According to rev-vdW-DF2, the band of the Si-O stretch of OH bonded to Si (mixed with the bend of OH bonded to Si; the lower in wavenumber of 2 such; one mode per cell) at the reacting site after the step O-H* + Si(nPr)Cl3 → O-Si(nPr)Cl2* + HCl on amorphous SiO2 surface carrying 4.1 × 10¹⁴ OH/cm² (1.5 nm² cell) (remark: not checked against measurements; one small patch, and a learned potential made the glass; the product may have lower forms) has an infrared intensity (per cell, field normal to the surface) of 40 km/mol.